formula & method & remark & log10 of the desorption rate constant in s⁻¹ (200 °C) & log10 of the desorption rate constant in s⁻¹ (300 °C) & log10 of the desorption rate constant in s⁻¹ (400 °C) \\
\hline
Ni(CH2CHCH2)2 adsorbed on NiAl(110) exposing both Al and Ni atoms & detailed balance with unit sticking on rev-vdW-DF2 & this method missed its lab check on binding energies & 7.8 & 9.5 & 10.7 \\